Calculated properties

Crystal; Space group; Case; Functional; Remark; Net moment [μB/atom]
CsKMnCl4Br2; I-4m2, tetragonal; -; hybrid DFT (HSE06); -; 0.33
PtFeCo6; Cmmm; -; HSE03; -; 1.99
AgCoF4; Cmmm, orthorhombic; -; DFT-PBEsol; -; 0.00
RhNi7; Fm-3m, cubic; under biaxial strain of -0.8% in the (001) plane; hybrid DFT (HSE06); -; 0.90
SnV4CGe4; I-4m2; -; DFT-PBEsol; -; 0.26
Fe2CoPt3; Cmmm; at 20 GPa; DFT-PBEsol; -; 1.40
HfZrTi2Mn2Ru2; P-4m2, tetragonal; -; rVV10; -; 0.07
Sr3NiSb2O9; P-3m1, trigonal; -; DFT-PBEsol; -; 0.13
Mn7Pd9; I4/mmm; at 12 GPa; DFT (r2SCAN); not the ground state; 2.00
Mn2AlGaN; P4/mmm, tetragonal; -; rSCAN; -; 1.20
CrCd3; Pm-3m, cubic; -; DFT (LDA); not the ground state; 0.93
Co5Ni3Ag2; Amm2, orthorhombic; in the Co5Ni3Cu2 lattice; DFT-PBEsol; -; 0.99